With HSE06 hybrid DFT, we obtain for columbite-type stannic oxide (-2.4% uniaxial strain along [001]) a maximum distance from Sn to its first-shell neighbors of 2.115 Å and an average lateral strain of 0.790 %.